{"formula": "gaseous NiHBr", "case": "name: bromohydridonickel", "xc": "ωB97M-V//ωB97X-D3(BJ)", "proportion of Ni 3d character in the extra electron's orbital in the optimised anion structure [%]": 65, "proportion of Ni 4s character in the extra electron's orbital in the optimised anion structure [%]": 32, "rms radius of the anion orbital holding the extra electron after geometry relaxation [angstrom]": 1.3}